First-principles data

With ωB97M-V//r2SCAN+rVV10, we obtain for the reaction O-H* + Hf(NMe2)4 → O-Hf(NMe2)3* + HNMe2 (Hf(NMe2)4 = tetrakis(dimethylamido)hafnium) at a full inhibitor layer of (3-aminopropyl)triethoxysilane (bound by APTES + H* → SiC7H18NO2* + C2H6O; 1.4 per nm²), less one molecule per cell, on amorphous SiO2 with 4.1 OH per 100 Å² of surface (1.45 nm² cell) (remark: not checked against measurements; from a constrained structure, not a true saddle; one patch of a glass that a learned potential made; the slab has a lower form) a saddle-point energy relative to the isolated reactants of -1.17 eV.